crystal  system  functional  median free path (heat carriers) [nm]  median speed (heat carriers) [km/s]  median lifetime (heat carriers) [ps]
L10-ordered MnIr  at 300 K  r²SCAN  49  2.4  18